r²SCAN gives orthorhombic BeGeN2 (100) (Pna2_1) (10.3 Å thick layer) an ionisation energy of 5.7 eV.
HSE06+D3 gives a 2D sheet of monoclinic CdZn2Se3 (P2_1/m) (2L) a theoretical band gap of 2.8 eV.
MACE-MPA-0 (machine-learned potential) gives rhombohedral ordered K2.5Li0.5As (R-3m) an atomic volume of 33 Å^3/atom.
HSE12s gives orthorhombic ordered Hg0.75Zn0.25Te (Amm2) a theoretical largest spacing between adjacent energy levels near the Fermi level of 0.426 eV and a theoretical ε(lowest unoccupied) − ε(highest occupied) of 0.426 eV.
r²SCAN+D3(BJ) predicts that a 2D sheet of trigonal La2SnI2 (P-3m1) (2L) has a cleaving energy of 0.2 J m⁻².
r²SCAN+rVV10 gives a substitutional copper impurity at the zinc site (Cu_Zn) in tetragonal MnZnGa2 (P4/mmm) (substituted fraction x = 1/8) an energy of substitution of -0.2 eV.
PBEsol gives a substitutional indium impurity at the tantalum site (In_Ta) (7-fold site) in orthorhombic Ta3B4 (Immm) (substituted fraction x = 1/15) an energy of substitution of 4.4 eV.
LDA gives a neutral indium antisite on the antimony site (In_Sb) (site 1 of 3) in trigonal ordered InAs0.25Sb0.75 (P3m1) (32 atoms/cell) an electronic density of states near the Fermi level (within about 0.4 eV) of 0.185 states/eV per atom.
r²SCAN gives rhombohedral CoPdGe2Si2 (11-20) (R3m) (7.9 Å thick layer) a surface energy per unit area of 1.1 J m⁻².
TM predicts that rhombohedral SnGe4S4Te (11-20) (R3m) (7.8 Å thick layer) has a conduction band minimum below the vacuum level of 4.0 eV.
PBEsol gives IrRh5Al8 (P2/m) an atomic volume of 15 Å^3/atom.
HSE06 predicts that a substitutional rhodium impurity at the scandium site (Rh_Sc) in rock-salt scandium(III) nitride (Fm-3m) (substituted fraction x = 1/27) has an energy of substitution of 4.6 eV.
r²SCAN gives a substitutional silicon impurity at the gallium site (Si_Ga) (4-fold site) in orthorhombic Ba2Au4ZnGa3 (C222) (substituted fraction x = 1/9) a unit cell dimension a of 6.614 angstrom, a unit cell dimension b of 6.626 angstrom, a length of lattice vector c of 10.34 angstrom, an average distance from the dopant site to its 4 nearest neighbors of 2.573 angstrom and an atomic volume change ΔΩ/Ω0 of -0.702 %.
r²SCAN predicts that rhombohedral CaTiSb2 (11-20) (R3m) (4.0 Å thick layer) has a surface energy per unit area of 0.6 J m⁻².
AM05 gives trigonal PtCuAl3 (11-20) (P3m1) (4.2 Å thick layer) a WF of 4.4 eV.
BEEF-vdW gives orthorhombic SrPtO3 (110) (Cmcm) (12.2 Å thick layer) an ionisation energy of 4.7 eV.